{"formula": "Ge2SnN4", "sg": "R3m", "xc": "DFT (PBE)", "bulk modulus [GPa]": 186}
{"formula": "AlCu2Ni", "sg": "F-43m", "xc": "DFT (PBEsol)", "bulk modulus [GPa]": 169}
{"formula": "NbTa3Bi2Ge4Sb2", "sg": "I4mm", "xc": "PET-OMat-S (machine-learned potential)", "bulk modulus [GPa]": 121}
{"formula": "Nb2Ta2TiN5", "sg": "C2/m", "xc": "MACE-MPA-0 (machine-learned potential)", "bulk modulus [GPa]": 279}